{"compound": "monoclinic HfO2", "space_group": "P21/c", "system": "Ba on Hf's site next to interstitial H, charge 0, spin 1/2, about C1 symmetry, nucleus: O with 3 Hf at 2.00 to 2.88 Å, 1 O at 2.04 Å and 1 Ba at 2.44 Å, 2.04 Å from the atom with the most spin", "method": "PBEsol on HSE06 geometries", "remark": "this charge is never the stable one", "isotropic ¹⁷O hyperfine coupling a [MHz]": -47.7, "axial ¹⁷O hyperfine coupling b (A∥ = a + 2b) [MHz]": -64.4, "quadrupole coupling eQVzz/h of ¹⁷O [MHz]": -5.51, "net spin on the atom (in its Voronoi cell) [electrons]": 0.395}